DFT results

Task: estimate the B3LYP-D4/C-PCM with no outer waters result for aqueous [Mg(C2H4O7P2)(H2O)4]²⁻ (octahedral, singlet, ligand bound by 2 phosphoryl O, protonated at alcohol O; ligand, in any protonation state: 1-hydroxyethane-1,1-diphosphonate).
Answer: bond length from Mg to the ligand's phosphoryl O 2.036 Å, shortest Mg–O(water) distance 2.117 Å and longest Mg–water bond distance 2.130 Å

Task: estimate the ωB97M-V//ωB97X-D3(BJ) result for the reaction MgH(NH2)⁺(g) → MgH(g) + NH2⁺(g) (remark: not checked against measurements).
Answer: dissociation energy (T = 0 K) 6.21 eV

Task: estimate the r2SCAN result for a freestanding 0.42-nm-thick (101)-oriented thin film of IrSi (space group Pnma) (6 atomic layers thick, terminated on each side by Ir 0.21 Å above the next Si plane before relaxation, current in the [010] direction at 300 K) (remark: not checked against measurements; partly reconstructed from the ideal cut).
Answer: G_ball/W 3.11 G₀/nm, specific ballistic conductance G_b/A 0.579 ×10¹⁵ S/m², ballistic conductance per area normalized to the bulk value 0.851 and conductivity ratio σ/σ_bulk assuming equal, constant relaxation times 0.782

Task: estimate the r2SCAN+rVV10 result for layered hexagonal phase of GaN with a gadolinium cation fraction of 8.33%, constrained to stay flat (0% biaxial strain relative to the wurtzite phase's (0001) plane, one Ga44Gd4N48 SQS cell).
Answer: effective number of nearest neighbors of Ga 3.1, average bond length of Ga 1.858 Å, effective number of nearest neighbors of Gd 4.2, average bond length of Gd 2.210 Å, effective number of nearest neighbors of N 2.9 and average bond length of N 1.861 Å

Q: What does HSE06 give for the Zn_i defect in 2H-WSe2 (remark: a further charge may be stable; a lower state may be missing; this method missed its lab check)?
A: The upper limit of the stable charge-state range is 2 e and the lowest value of q among the stable charge states is 0.00 e.

Task: estimate the r2SCAN ΔSCF on r2SCAN+rVV10 geometries result for a surface Ru atom (bonded to 6 Al and 4 Ru, and to Cl and Mo of the adsorbate; 0.2 Å above the adsorbate-free surface's top heavy atom) beside reacted MoOCl4 (split into Cl3MoO (on Al and Ru) and Cl (on Al and Ru)) on clean (110) surface of RuAl (surface coverage 1.00 nm⁻²) (remark: its lab check passed, but had no case like this; other products may be lower).
Answer: Ru 3d5/2 chemical shift referenced to the substrate's own Ru 3d5/2 line 0.23 eV, initial-state Ru 3d5/2 chemical shift referenced to the substrate signal 0.30 eV and final-state (screening) contribution to the Ru 3d5/2 binding energy shift from the substrate line -0.07 eV

Q: What does optB88-vdW on rev-vdW-DF2 geometries give for an ordered monolayer of the thiol C6HF5S (R-SH → RS* + H*, R = pentafluorophenyl, H* on a surface anion) on bare (0001) surface of α-Al2O3 (remark: not checked against measurements; a small difference, which magnifies errors; at one density or more, a surface atom has sunk, which raises the work function, and another form may be as low)?
A: The reaction energy per additional molecule as coverage goes from 2.04 to 2.56 nm⁻² (negative if favourable) is -1.8 eV.

Task: estimate the optB88-vdW//rev-vdW-DF2 result for O adatom on Ir(111) precovered with 11.6 F atoms per nm² (in-plane cell area 1.03 nm²) (remark: the same calculation in rev-vdW-DF2 missed its lab check on clean surfaces).
Answer: formation energy with H2O(g) and H2(g) as reference states 0.55 eV and adsorption energy relative to that on the clean surface (positive = destabilized) 0.15 eV